Calculated properties

Calculations on Ca5Pb9MnSi9O33 (space group P-6) with r2SCAN+U shifted to the HSE06 gap yield an E_onset (direct absorption, α = 1/μm) of 4.40 eV, a computed E_onset − Eg of 0.89 eV, an E_onset (direct absorption, α = 10/μm) of 5.09 eV, a direct absorption coefficient at 589 nm of 0.00 per μm and a theoretical maximum power conversion efficiency of a 0.5 μm thick solar cell from direct absorption of 0.0 %.

With r2SCAN+U shifted to the HSE06 gap, we obtain for FePO4 (space group P63mc) an E_onset (direct absorption, α = 1/μm) of 4.25 eV, a computed E_onset − Eg of 0.00 eV, an E_onset (direct absorption, α = 10/μm) of 4.33 eV, a direct absorption coefficient at 589 nm of 0.00 per μm and a theoretical maximum power conversion efficiency of a 0.5 μm thick solar cell from direct absorption of 0.0 %.

Calculations on Cs2Li2GeCl6 (space group C2/m) with r2SCAN+rVV10 shifted to the HSE06 gap yield an E_onset (direct absorption, α = 1/μm) of 4.69 eV, a computed E_onset − Eg of 0.31 eV, an E_onset (direct absorption, α = 10/μm) of 4.78 eV, a direct absorption coefficient at 589 nm of 0.00 per μm and a theoretical maximum power conversion efficiency of a 0.5 μm thick solar cell from direct absorption of 0.0 %.

With r2SCAN+rVV10 shifted to the HSE06 gap, we obtain for C12H22F3OP (space group Cc, no. 9) an E_onset (direct absorption, α = 1/μm) of 5.12 eV, a computed E_onset − Eg of 0.01 eV, an E_onset (direct absorption, α = 10/μm) of 5.12 eV, a direct absorption coefficient at 589 nm of 0.00 per μm and a theoretical maximum power conversion efficiency of a 0.5 μm thick solar cell from direct absorption of 0.0 %.

Calculations on Bi4Ta2O11 (space group P-1) with r2SCAN shifted to the HSE06 gap yield an E_onset (direct absorption, α = 1/μm) of 4.17 eV, a computed E_onset − Eg of 0.11 eV, an E_onset (direct absorption, α = 10/μm) of 4.38 eV, a direct absorption coefficient at 589 nm of 0.00 per μm and a theoretical maximum power conversion efficiency of a 0.5 μm thick solar cell from direct absorption of 0.0 %.

With r2SCAN+U shifted to the HSE06 gap, we obtain for K5NaCe2(SO4)6 (space group C2/m) an E_onset (direct absorption, α = 1/μm) of 6.97 eV, a computed E_onset − Eg of 2.14 eV, an E_onset (direct absorption, α = 10/μm) of 8.08 eV, a direct absorption coefficient at 589 nm of 0.00 per μm and a theoretical maximum power conversion efficiency of a 0.5 μm thick solar cell from direct absorption of 0.0 %.

With r2SCAN+rVV10 shifted to the HSE06 gap, we obtain for Bi2Hg3S2Cl8 (space group C2/m, no. 12) an E_onset (direct absorption, α = 1/μm) of 4.12 eV, a computed E_onset − Eg of 0.08 eV, an E_onset (direct absorption, α = 10/μm) of 4.48 eV, a direct absorption coefficient at 589 nm of 0.00 per μm and a theoretical maximum power conversion efficiency of a 0.5 μm thick solar cell from direct absorption of 0.0 %.

Calculations on MnSc2UO8 (space group Cmmm, no. 65) with r2SCAN+U shifted to the HSE06 gap yield an E_onset (direct absorption, α = 1/μm) of 3.26 eV, a computed E_onset − Eg of 0.47 eV, an E_onset (direct absorption, α = 10/μm) of 3.78 eV, a direct absorption coefficient at 589 nm of 0.00 per μm and a theoretical maximum power conversion efficiency of a 0.5 μm thick solar cell from direct absorption of 2.1 %.

With r2SCAN+rVV10 shifted to the HSE06 gap, we obtain for CsRb2AgS2 (space group Pnnm, no. 58) an E_onset (direct absorption, α = 1/μm) of 3.76 eV, a computed E_onset − Eg of 0.45 eV, an E_onset (direct absorption, α = 10/μm) of 3.96 eV, a direct absorption coefficient at 589 nm of 0.00 per μm and a theoretical maximum power conversion efficiency of a 0.5 μm thick solar cell from direct absorption of 0.4 %.

With r2SCAN shifted to the HSE06 gap, we obtain for Tl3Hg2ZnF9 (space group P-3m1, no. 164) an E_onset (direct absorption, α = 1/μm) of 4.93 eV, a computed E_onset − Eg of 0.71 eV, an E_onset (direct absorption, α = 10/μm) of 5.41 eV, a direct absorption coefficient at 589 nm of 0.00 per μm and a theoretical maximum power conversion efficiency of a 0.5 μm thick solar cell from direct absorption of 0.0 %.

With r2SCAN shifted to the HSE06 gap, we obtain for colquiriite-type LiCaGaF6 an E_onset (direct absorption, α = 1/μm) of 9.30 eV, a computed E_onset − Eg of 0.14 eV, an E_onset (direct absorption, α = 10/μm) of 9.73 eV, a direct absorption coefficient at 589 nm of 0.00 per μm and a theoretical maximum power conversion efficiency of a 0.5 μm thick solar cell from direct absorption of 0.0 %.

With r2SCAN+rVV10 shifted to the HSE06 gap, we obtain for α-tetraphosphorus trisulfide diiodide an E_onset (direct absorption, α = 1/μm) of 2.92 eV, a computed E_onset − Eg of 0.04 eV, an E_onset (direct absorption, α = 10/μm) of 3.10 eV, a direct absorption coefficient at 589 nm of 0.00 per μm and a theoretical maximum power conversion efficiency of a 0.5 μm thick solar cell from direct absorption of 5.5 %.

With r2SCAN+U+rVV10 shifted to the HSE06 gap, we obtain for Cs2RbMn2Cl7 (space group I4/mmm) an E_onset (direct absorption, α = 1/μm) of 5.62 eV, a computed E_onset − Eg of 0.16 eV, an E_onset (direct absorption, α = 10/μm) of 5.75 eV, a direct absorption coefficient at 589 nm of 0.00 per μm and a theoretical maximum power conversion efficiency of a 0.5 μm thick solar cell from direct absorption of 0.0 %.

With r2SCAN shifted to the HSE06 gap, we obtain for orthorhombic barium metatitanate an E_onset (direct absorption, α = 1/μm) of 4.23 eV, a computed E_onset − Eg of 0.48 eV, an E_onset (direct absorption, α = 10/μm) of 4.47 eV, a direct absorption coefficient at 589 nm of 0.00 per μm and a theoretical maximum power conversion efficiency of a 0.5 μm thick solar cell from direct absorption of 0.0 %.

Calculations on (H3O)I·2H2O (space group Cc, no. 9) with r2SCAN+rVV10 shifted to the HSE06 gap yield an E_onset (direct absorption, α = 1/μm) of 4.88 eV, a computed E_onset − Eg of 0.10 eV, an E_onset (direct absorption, α = 10/μm) of 5.87 eV, a direct absorption coefficient at 589 nm of 0.00 per μm and a theoretical maximum power conversion efficiency of a 0.5 μm thick solar cell from direct absorption of 0.0 %.

With r2SCAN+rVV10 shifted to the HSE06 gap, we obtain for C14H17FO4 (space group P-1, no. 2) an E_onset (direct absorption, α = 1/μm) of 4.72 eV, a computed E_onset − Eg of 0.03 eV, an E_onset (direct absorption, α = 10/μm) of 5.36 eV, a direct absorption coefficient at 589 nm of 0.00 per μm and a theoretical maximum power conversion efficiency of a 0.5 μm thick solar cell from direct absorption of 0.0 %.

With r2SCAN+rVV10 shifted to the HSE06 gap, we obtain for KLi2(OH)3 (space group P21/m) an E_onset (direct absorption, α = 1/μm) of 6.68 eV, a computed E_onset − Eg of 0.05 eV, an E_onset (direct absorption, α = 10/μm) of 7.38 eV, a direct absorption coefficient at 589 nm of 0.00 per μm and a theoretical maximum power conversion efficiency of a 0.5 μm thick solar cell from direct absorption of 0.0 %.

Calculations on C14H15NO3 (space group P21) with r2SCAN+rVV10 shifted to the HSE06 gap yield an E_onset (direct absorption, α = 1/μm) of 5.07 eV, a computed E_onset − Eg of 0.04 eV, an E_onset (direct absorption, α = 10/μm) of 5.10 eV, a direct absorption coefficient at 589 nm of 0.00 per μm and a theoretical maximum power conversion efficiency of a 0.5 μm thick solar cell from direct absorption of 0.0 %.

Calculations on potassium manganese trichloride (space group Pnma, no. 62) with r2SCAN+U shifted to the HSE06 gap yield an E_onset (direct absorption, α = 1/μm) of 5.76 eV, a computed E_onset − Eg of 0.22 eV, an E_onset (direct absorption, α = 10/μm) of 5.86 eV, a direct absorption coefficient at 589 nm of 0.00 per μm and a theoretical maximum power conversion efficiency of a 0.5 μm thick solar cell from direct absorption of 0.0 %.

With r2SCAN+rVV10 shifted to the HSE06 gap, we obtain for C32H30Fe2N4O2 (space group P-1, no. 2) an E_onset (direct absorption, α = 1/μm) of 4.00 eV, a computed E_onset − Eg of 0.02 eV, an E_onset (direct absorption, α = 10/μm) of 4.02 eV, a direct absorption coefficient at 589 nm of 0.00 per μm and a theoretical maximum power conversion efficiency of a 0.5 μm thick solar cell from direct absorption of 0.0 %.

Calculations on RbLaZnS3 (space group Cmcm) with r2SCAN+rVV10 shifted to the HSE06 gap yield an E_onset (direct absorption, α = 1/μm) of 3.81 eV, a computed E_onset − Eg of 0.15 eV, an E_onset (direct absorption, α = 10/μm) of 4.38 eV, a direct absorption coefficient at 589 nm of 0.00 per μm and a theoretical maximum power conversion efficiency of a 0.5 μm thick solar cell from direct absorption of 0.3 %.

Calculations on Cs6SF4 (space group Cmcm, no. 63) with r2SCAN+rVV10 shifted to the HSE06 gap yield an E_onset (direct absorption, α = 1/μm) of 3.58 eV, a computed E_onset − Eg of 0.39 eV, an E_onset (direct absorption, α = 10/μm) of 4.03 eV, a direct absorption coefficient at 589 nm of 0.00 per μm and a theoretical maximum power conversion efficiency of a 0.5 μm thick solar cell from direct absorption of 1.5 %.

Calculations on silicon(IV) oxide (space group Cc, no. 9) with r2SCAN shifted to the HSE06 gap yield an E_onset (direct absorption, α = 1/μm) of 9.20 eV, a computed E_onset − Eg of 1.70 eV, an E_onset (direct absorption, α = 10/μm) of 9.56 eV, a direct absorption coefficient at 589 nm of 0.00 per μm and a theoretical maximum power conversion efficiency of a 0.5 μm thick solar cell from direct absorption of 0.0 %.

With r2SCAN+rVV10 shifted to the HSE06 gap, we obtain for C12H30IN6NaO6 (space group R-3) an E_onset (direct absorption, α = 1/μm) of 5.12 eV, a computed E_onset − Eg of 0.17 eV, an E_onset (direct absorption, α = 10/μm) of 6.37 eV, a direct absorption coefficient at 589 nm of 0.00 per μm and a theoretical maximum power conversion efficiency of a 0.5 μm thick solar cell from direct absorption of 0.0 %.

Calculations on Bi2OF4 (space group C2/c, no. 15) with r2SCAN shifted to the HSE06 gap with spin–orbit coupling yield an E_onset (direct absorption, α = 1/μm) of 5.03 eV, a computed E_onset − Eg of 0.09 eV, an E_onset (direct absorption, α = 10/μm) of 5.40 eV, a direct absorption coefficient at 589 nm of 0.00 per μm and a theoretical maximum power conversion efficiency of a 0.5 μm thick solar cell from direct absorption of 0.0 %.

With r2SCAN+rVV10 shifted to the HSE06 gap, we obtain for C10H15AuClOP (space group P-1, no. 2) an E_onset (direct absorption, α = 1/μm) of 4.68 eV, a computed E_onset − Eg of 0.07 eV, an E_onset (direct absorption, α = 10/μm) of 4.71 eV, a direct absorption coefficient at 589 nm of 0.00 per μm and a theoretical maximum power conversion efficiency of a 0.5 μm thick solar cell from direct absorption of 0.0 %.

Calculations on Cs2ZnO2 (space group P2_1/c, no. 14) with r2SCAN shifted to the HSE06 gap yield an E_onset (direct absorption, α = 1/μm) of 3.31 eV, a computed E_onset − Eg of 0.18 eV, an E_onset (direct absorption, α = 10/μm) of 4.51 eV, a direct absorption coefficient at 589 nm of 0.00 per μm and a theoretical maximum power conversion efficiency of a 0.5 μm thick solar cell from direct absorption of 2.1 %.

With r2SCAN+rVV10 shifted to the HSE06 gap, we obtain for RbKSiSe3 (space group C2/m, no. 12) an E_onset (direct absorption, α = 1/μm) of 3.39 eV, a computed E_onset − Eg of 0.55 eV, an E_onset (direct absorption, α = 10/μm) of 4.17 eV, a direct absorption coefficient at 589 nm of 0.00 per μm and a theoretical maximum power conversion efficiency of a 0.5 μm thick solar cell from direct absorption of 1.6 %.

Calculations on Ba3CaTa2O9 (space group P-3m1) with r2SCAN shifted to the HSE06 gap yield an E_onset (direct absorption, α = 1/μm) of 5.21 eV, a computed E_onset − Eg of 0.36 eV, an E_onset (direct absorption, α = 10/μm) of 5.54 eV, a direct absorption coefficient at 589 nm of 0.00 per μm and a theoretical maximum power conversion efficiency of a 0.5 μm thick solar cell from direct absorption of 0.0 %.

With r2SCAN+U shifted to the HSE06 gap, we obtain for Na4LiCoF8 (space group Cmmm) an E_onset (direct absorption, α = 1/μm) of 4.53 eV, a computed E_onset − Eg of 0.42 eV, an E_onset (direct absorption, α = 10/μm) of 4.60 eV, a direct absorption coefficient at 589 nm of 0.00 per μm and a theoretical maximum power conversion efficiency of a 0.5 μm thick solar cell from direct absorption of 0.0 %.

With r2SCAN shifted to the HSE06 gap, we obtain for K3TiOF5 (space group Cm, no. 8) an E_onset (direct absorption, α = 1/μm) of 6.29 eV, a computed E_onset − Eg of 0.02 eV, an E_onset (direct absorption, α = 10/μm) of 7.09 eV, a direct absorption coefficient at 589 nm of 0.00 per μm and a theoretical maximum power conversion efficiency of a 0.5 μm thick solar cell from direct absorption of 0.0 %.

With r2SCAN+rVV10 shifted to the HSE06 gap, we obtain for NH4AlCl4 (space group I4_1/a, no. 88) an E_onset (direct absorption, α = 1/μm) of 6.86 eV, a computed E_onset − Eg of 0.14 eV, an E_onset (direct absorption, α = 10/μm) of 7.76 eV, a direct absorption coefficient at 589 nm of 0.00 per μm and a theoretical maximum power conversion efficiency of a 0.5 μm thick solar cell from direct absorption of 0.0 %.